Calculated properties

According to r2SCAN+rVV10, ZrCl₄ adsorbed on the hydroxylated (0001) surface of wurtzite ZnO with 5.6 bridging OH per nm² (molecular adsorption, coverage 0.92 nm⁻²) (remark: the slab has an unscreened polarization field; a bond of the surface opens) has a shortest Cl(adsorbate)-Zn(surface) bond length of 2.40 Å, a shortest Zr(adsorbate)-O(surface) bond length of 1.83 Å and a largest change in d(Zr–Cl) from the free to the adsorbed molecule of 0.263 Å.